Simulation summary

We ran DFT (r2SCAN) on YRu2Si2 (I4/mmm) and found that its total magnetic moment per atom is 0.00 μB per atom.

We ran r²SCAN+U on CrTiSbO6 (P42nm) and found that its total magnetic moment per atom is 0.00 μB per atom.

When CoMn₃ (Immm) is calculated with DFT (r2SCAN) (remark: the magnetic order is undecided), the total magnetic moment per atom is 0.00 μB per atom.

When PtLa₃Si₃ (Imm2) is calculated with r²SCAN+rVV10, the total magnetic moment per atom is 0.00 μB per atom.

We ran DFT (r2SCAN) on Ga₂Mg₄Y (Cmmm) and found that its total magnetic moment per atom is 0.00 μB per atom.

When In2ZrSe3 (P21/m) is calculated with DFT (r2SCAN), the total magnetic moment per atom is 0.00 μB per atom.

We ran DFT (r2SCAN) on Mg4Zn12SeS15 (R3m) and found that its total magnetic moment per atom is 0.00 μB per atom.

When ZnH₂C₄O₄ (C2/c) is calculated with DFT (r2SCAN), the total magnetic moment per atom is 0.00 μB per atom.

We ran hybrid DFT (HSE06) on YAg4Ir3(SO4)8 (C2/m) and found that its total magnetic moment per atom is 0.00 μB per atom.

We ran r²SCAN+rVV10 on RuMg₃Sc₂ (P4/mmm) and found that its total magnetic moment per atom is 0.00 μB per atom.

We ran r²SCAN+rVV10 on Ga₄In₂O₉ (P3̄c1) and found that its total magnetic moment per atom is 0.00 μB per atom.

We ran hybrid DFT (HSE06) on Y₂CaO₄ (Fd3̄m) and found that its total magnetic moment per atom is 0.00 μB per atom.